First-principles data

According to r2SCAN+rVV10, a single Si adatom on clean GaN(10$\bar{1}$0) (remark: not checked against measurements; one such structure, met by chance) has an E$_{ads}$ relative to the isolated atom, incorporated or surface-restructured configuration of -5.109 eV.
At the r2SCAN+rVV10 level, one Al adatom at the triangular-microfaceted B step of the Cu(111) surface (remark: this method missed its lab check on metal adatoms; one such structure, met by chance) shows an E$_{ads}$ relative to the isolated atom, incorporated or surface-restructured configuration of -4.450 eV.
At the RPBE level, a single Co adatom on Co(0001) with In in a quarter of its top layer (remark: the same calculation in r2SCAN+rVV10 missed its lab check on metal adatoms; the added element's arrangement is assumed; one such structure, met by chance) shows an E$_{ads}$ relative to the isolated atom, incorporated or surface-restructured configuration of -4.321 eV.
According to r2SCAN+rVV10, Ru adatom on Au(2 ML)/Ru(0001), pseudomorphic (remark: this method missed its lab check on metal adatoms; probably depends on the cell's size; the added element's arrangement is assumed; one such structure, met by chance) has an E$_{ads}$ relative to the isolated atom, incorporated or surface-restructured configuration of -3.303 eV.
At the PBEsol level, an adsorbed Cu monomer on Cl-modified Rh(111) (¼ ML Cl) (remark: the same calculation in r2SCAN+rVV10 missed its lab check on metal adatoms; the added element's arrangement is assumed; one such structure, met by chance) shows an E$_{ads}$ relative to the isolated atom, incorporated or surface-restructured configuration of -3.260 eV.
At the r2SCAN+rVV10 level, a single W adatom on W(110) with Pb in a quarter of its top layer (remark: this method missed its lab check on metal adatoms; the added element's arrangement is assumed; one such structure, met by chance) shows an E$_{ads}$ relative to the isolated atom, incorporated or surface-restructured configuration of -9.145 eV.
At the r2SCAN+rVV10 level, an isolated Ru adatom on one Cu layer pseudomorphic with Ir(111) (remark: this method missed its lab check on metal adatoms; the added element's arrangement is assumed; one such structure, met by chance) shows an E$_{ads}$ relative to the isolated atom, incorporated or surface-restructured configuration of -5.153 eV.
According to r2SCAN+rVV10, an adsorbed Mn monomer on Si(100)-(2×1) with one Cl at each end of every surface dimer (remark: this method missed its lab check on metal adatoms; one such structure, met by chance) has an E$_{ads}$ relative to the isolated atom, incorporated or surface-restructured configuration of -2.831 eV.
At the rev-vdW-DF2 level, a single W atom adsorbed on the pristine β-Mo$_2$N(001) surface (remark: the same calculation in r2SCAN+rVV10 missed its lab check on metal adatoms; one such structure, met by chance) shows an E$_{ads}$ relative to the isolated atom, incorporated or surface-restructured configuration of -6.853 eV.
At the r2SCAN+rVV10 level, an Mo self-adatom at a close-packed step on Mo(110), Ge impurities filling alternate edge positions (remark: this method missed its lab check on metal adatoms; the slab's magnetism may be an artefact; the added element's arrangement is assumed; one such structure, met by chance) shows an E$_{ads}$ relative to the isolated atom, incorporated or surface-restructured configuration of -5.518 eV.